Crystal	Symmetry	Method	Volume per atom [A^3/atom]
RbCdCoF6	Imma	PBE+U	16.4